{"compound": "the gas-phase ion-pair formation e⁻ + IrH2F → IrH2⁺ + F⁻ + e⁻", "method": "r²SCAN-D4//ωB97X-D3(BJ)", "remark": "not checked against measurements", "thermochemical threshold energy at 0 K [eV]": 9.69}
{"compound": "gas-phase dissociative electron attachment e⁻ + AsH2(vinyl) → AsH(vinyl)⁻ + H", "method": "CCSD(T)//ωB97X-D3(BJ)", "remark": "not checked against measurements", "thermochemical threshold energy at 0 K [eV]": 1.69}
{"compound": "dissociative attachment process e + AsOF2 → F⁻ + AsOF in the gas phase", "method": "ωB97M-V//ωB97X-D3(BJ)", "remark": "not checked against measurements", "thermochemical threshold energy at 0 K [eV]": -0.90}
{"compound": "electron-impact ion-pair formation from gas-phase CoH2Cl giving rearranged CoH2⁺ and Cl⁻", "method": "ωB97M-V//ωB97X-D3(BJ)", "remark": "not checked against measurements; unsure, as CCSD(T) disagrees; a ground state's spin is unsure; a species has a lower, rearranged form", "thermochemical threshold energy at 0 K [eV]": 6.01}
{"compound": "Br atom elimination from MgClBr upon gas-phase electron capture to leave the MgCl⁻ anion", "method": "r²SCAN-D4//ωB97X-D3(BJ)", "remark": "not checked against measurements", "thermochemical threshold energy at 0 K [eV]": 2.71}
{"compound": "electron-induced dipolar dissociation of gaseous CrO2Cl into Cl⁻ and CrO2⁺", "method": "B2GP-PLYP-D3(BJ)//ωB97X-D3(BJ)", "remark": "not checked against measurements; the double hybrid and the other functionals disagree; spin-contaminated", "thermochemical threshold energy at 0 K [eV]": 7.25}
{"compound": "the gas-phase dissociative electron attachment e⁻ + GeMe2I2 → GeMeI2 + CH3⁻", "method": "ωB97M-V//ωB97X-D3(BJ)", "remark": "not checked against measurements", "thermochemical threshold energy at 0 K [eV]": 3.14}
{"compound": "ReO⁻ + OH channel of dissociative attachment to ReO(OH) in the gas phase", "method": "ωB97M-V//ωB97X-D3(BJ)", "remark": "not checked against measurements", "thermochemical threshold energy at 0 K [eV]": 3.43}
{"compound": "gas-phase dissociative ionization e⁻ + Ta(NtBu)F2 → TaF2⁺ + NtBu + 2 e⁻", "method": "B2GP-PLYP-D3(BJ)//ωB97X-D3(BJ)", "remark": "not checked against measurements", "thermochemical threshold energy at 0 K [eV]": 14.29}
{"compound": "gas-phase dissociative ionization e⁻ + ZnEt2(NHMe2) → ZnEt2⁺ + HNMe2 + 2 e⁻", "method": "PBE0-D3(BJ)//ωB97X-D3(BJ)", "remark": "not checked against measurements", "thermochemical threshold energy at 0 K [eV]": 8.34}
{"compound": "dissociative attachment process e + TiF2(NH2) → F⁻ + TiF(NH2) in the gas phase", "method": "r²SCAN-D4//ωB97X-D3(BJ)", "remark": "not checked against measurements", "thermochemical threshold energy at 0 K [eV]": 3.31}
{"compound": "the gas-phase ion-pair formation e⁻ + TeOF3 → TeF3⁺ + O⁻ + e⁻", "method": "B2GP-PLYP-D3(BJ)//ωB97X-D3(BJ)", "remark": "not checked against measurements", "thermochemical threshold energy at 0 K [eV]": 9.91}
{"compound": "gas-phase dissociative electron attachment e⁻ + SiMe2(OSiH3) → SiMe(OSiH3)⁻ + CH3", "method": "r²SCAN-D4//ωB97X-D3(BJ)", "remark": "not checked against measurements", "thermochemical threshold energy at 0 K [eV]": 1.83}
{"compound": "the gas-phase dissociative ionization e⁻ + i-C3F7OCH3 → (CF3)2CFOCH2 + H⁺ + 2 e⁻", "system": "parent molecule: heptafluoroisopropyl methyl ether", "method": "r²SCAN-D4//ωB97X-D3(BJ)", "thermochemical threshold energy at 0 K [eV]": 17.64}
{"compound": "gas-phase dissociative ionization e⁻ + GeHMeCl → GeMeCl⁺ + H + 2 e⁻", "method": "CCSD(T)//ωB97X-D3(BJ)", "remark": "not checked against measurements", "thermochemical threshold energy at 0 K [eV]": 10.70}
{"compound": "gas-phase dissociative ionization e⁻ + Ni(CO)3(thf) → Ni(CO)2(thf)⁺ + CO + 2 e⁻", "system": "thf: tetrahydrofuran", "method": "r²SCAN-D4//ωB97X-D3(BJ)", "remark": "not checked against measurements; the double hybrid and the other functionals disagree", "thermochemical threshold energy at 0 K [eV]": 8.35}
{"compound": "the gas-phase dissociative electron attachment e⁻ + MoO2Br2 → MoO2Br + Br⁻", "method": "ωB97M-V//ωB97X-D3(BJ)", "remark": "not checked against measurements", "thermochemical threshold energy at 0 K [eV]": 0.16}
{"compound": "gas-phase dissociative ionization e⁻ + WCp(CO)2(NO) → W(CO)2(NO)⁺ + Cp + 2 e⁻", "method": "r²SCAN-D4//ωB97X-D3(BJ)", "remark": "not checked against measurements", "thermochemical threshold energy at 0 K [eV]": 12.55}
{"compound": "the gas-phase dissociative electron attachment e⁻ + SnFCl → SnCl⁻ + F", "method": "ωB97M-V//ωB97X-D3(BJ)", "remark": "not checked against measurements", "thermochemical threshold energy at 0 K [eV]": 3.77}
{"compound": "dissociative attachment process e + PtOBr → Br⁻ + PtO in the gas phase", "method": "B2GP-PLYP-D3(BJ)//ωB97X-D3(BJ)", "remark": "not checked against measurements; a ground state's spin is unsure", "thermochemical threshold energy at 0 K [eV]": -0.63}
{"compound": "Br atom elimination from LaBr3 upon gas-phase electron capture to leave the LaBr2⁻ anion", "method": "r²SCAN-D4//ωB97X-D3(BJ)", "remark": "not checked against measurements", "thermochemical threshold energy at 0 K [eV]": 3.36}
{"compound": "electron-induced dipolar dissociation of gaseous SiOFBr into Br⁻ and SiOF⁺", "method": "PBE0-D3(BJ)//ωB97X-D3(BJ)", "remark": "not checked against measurements", "thermochemical threshold energy at 0 K [eV]": 10.61}
{"compound": "gas-phase dissociative electron attachment e⁻ + SeH(NEtMe) → SeH⁻ + NEtMe", "method": "B2GP-PLYP-D3(BJ)//ωB97X-D3(BJ)", "remark": "not checked against measurements", "thermochemical threshold energy at 0 K [eV]": -0.08}
{"compound": "H atom elimination from SiH3(CF3) upon gas-phase electron capture to leave the SiH2(CF3)⁻ anion", "method": "PBE0-D3(BJ)//ωB97X-D3(BJ)", "remark": "not checked against measurements", "thermochemical threshold energy at 0 K [eV]": 1.66}